DFT results

Formula & Case & Theory & Remark & Result \\
\hline
substrate-free ZrO$_2$ film 4 cation layers thick, cut parallel to the (001) plane of the tetragonal P42/nmc crystal & planes indexed in a 3.6 Å × 3.6 Å × 5.2 Å cell, no surface passivation, after in-plane cell relaxation, using pre-relaxation areas & r2SCAN+rVV10 & this method missed its lab check; the film left that phase as it relaxed, and what it became depends on the search & percentage change from bulk in the separation of cation layers 1 and 2 (labelled from the surface inwards, mean of upper and lower faces) -5.1 %; percentage change from bulk in the separation of cation layers 2 and 3 (labelled from the surface inwards, mean of upper and lower faces) 7.0 % \\
free-standing (001) slab of polar orthorhombic (Pca21) HfO$_2$ with 8 cation layers & polar direction c, O → 2 F exchanges at a density of 2 per 26 Å² per surface, face signs follow the as-cut polarization & r2SCAN+rVV10 & not checked against measurements; the film left that phase as it relaxed, and what it became depends on the search & relative change in interlayer spacing from the bulk value for cation layers 1 and 2 (layer 1 at the positive face of the polarisation) 11.6 %; relative change in interlayer spacing from the bulk value for cation layers 2 and 3 (layer 1 at the positive face of the polarisation) -8.5 %; relative change in interlayer spacing from the bulk value for cation layers 3 and 4 (layer 1 at the positive face of the polarisation) 12.0 %; relative change in interlayer spacing from the bulk value for cation layers 4 and 5 (layer 1 at the positive face of the polarisation) -8.8 %; relative change in interlayer spacing from the bulk value for cation layers 5 and 6 (layer 1 at the positive face of the polarisation) 12.0 %; relative change in interlayer spacing from the bulk value for cation layers 6 and 7 (layer 1 at the positive face of the polarisation) -8.4 % \\
3-cation-layer rutile (P42/mnm) GeO$_2$(101) slab in vacuum & no adsorbates & r2SCAN+rVV10 & this method missed its lab check; it may have no barrier to the lower form; only metastable & percentage change from bulk in the separation of cation layers 1 and 2 (labelled from the surface inwards, mean of upper and lower faces) 0.9 % \\
free-standing (001) slab of polar orthorhombic (Pca21) Hf$_{0.5}$Zr$_{0.5}$O$_2$ with 6 cation layers & adsorbed NH$_2$⁻/H⁺ pairs at 1 per 26 Å² (anion on the positive face, cation on the negative), alternately stacked Hf and Zr planes, polar direction parallel to c & r2SCAN+rVV10 & not checked against measurements & relative change in interlayer spacing from the bulk value for cation layers 1 and 2 (layer 1 at the positive face of the polarisation) -4.4 %; relative change in interlayer spacing from the bulk value for cation layers 2 and 3 (layer 1 at the positive face of the polarisation) -0.8 %; relative change in interlayer spacing from the bulk value for cation layers 3 and 4 (layer 1 at the positive face of the polarisation) -0.7 %; relative change in interlayer spacing from the bulk value for cation layers 4 and 5 (layer 1 at the positive face of the polarisation) 0.4 %; relative change in interlayer spacing from the bulk value for cation layers 5 and 6 (layer 1 at the positive face of the polarisation) -1.3 % \\
substrate-free film of 2 cation layers cut parallel to (110) from crystalline TiO$_2$ of the α-PbO$_2$ structure type (Pbcn) & pristine surface, indexed using lattice parameters 4.5, 5.5 and 4.9 Å & r2SCAN+rVV10 & this method missed its lab check & percentage change from bulk in the separation of cation layers 1 and 2 (labelled from the surface inwards, mean of upper and lower faces) -1.2 % \\
a free-standing (01-12) film of 8 cation layers cut from α (corundum, R-3c) Al2O3 & indexed on a 4.8 × 4.8 × 13.0 Å cell, at -2% biaxial strain, bare & r2SCAN+rVV10 & this method missed its lab check & percentage change from bulk in the separation of cation layers 1 and 2 (labelled from the surface inwards, mean of upper and lower faces) -9.7 %; percentage change from bulk in the separation of cation layers 2 and 3 (labelled from the surface inwards, mean of upper and lower faces) 2.5 %; percentage change from bulk in the separation of cation layers 3 and 4 (labelled from the surface inwards, mean of upper and lower faces) -0.8 %; percentage change from bulk in the separation of cation layers 4 and 5 (labelled from the surface inwards, mean of upper and lower faces) 0.0 % \\
freestanding 6-cation-layer ($\bar{2}$01) slab cleaved from bulk C2/m β-Ga$_2$O$_3$ & pristine surface, indexed using lattice parameters 12.2, 3.0 and 5.8 Å & r2SCAN+rVV10 & this method missed its lab check & percentage change from bulk in the separation of cation layers 1 and 2 (labelled from the surface inwards, mean of upper and lower faces) -26.4 %; percentage change from bulk in the separation of cation layers 2 and 3 (labelled from the surface inwards, mean of upper and lower faces) 5.5 %; percentage change from bulk in the separation of cation layers 3 and 4 (labelled from the surface inwards, mean of upper and lower faces) 0.8 % \\
free-standing wz-GaN(0001) (bulk space group P6_3mc, thickness of 6 cation layers) & no adsorbates & r2SCAN+rVV10 & this method missed its lab check & relative change in interlayer spacing from the bulk value for cation layers 1 and 2 (layer 1 at the positive face of the polarisation) 1.3 %; relative change in interlayer spacing from the bulk value for cation layers 2 and 3 (layer 1 at the positive face of the polarisation) -0.5 %; relative change in interlayer spacing from the bulk value for cation layers 3 and 4 (layer 1 at the positive face of the polarisation) -0.5 %; relative change in interlayer spacing from the bulk value for cation layers 4 and 5 (layer 1 at the positive face of the polarisation) -0.3 %; relative change in interlayer spacing from the bulk value for cation layers 5 and 6 (layer 1 at the positive face of the polarisation) 0.5 % \\